Computed values

Within MACE-MPA-0 (machine-learned potential), tetragonal CoGaGe [P4/nmm, #129] (biaxial ε_∥ = -2.4%, (001) plane) is found to have a volume of 13.9 Å³ per atom. orthorhombic BaCaMg4Sb4 [Cmme, #67] was studied in HSE06, where its volume equals 29.4 Å³ per atom.